First-principles data

Compound  Method  Remark  Interfacial work of separation [J/m^2]  Work of adhesion Wad (at most 2γ_metal) [J/m^2]  Young contact angle θY [degrees]
Mo(110) on NiSi(011) (MnP structure)  r2SCAN+rVV10  this method failed its lab check  3.90  3.90  81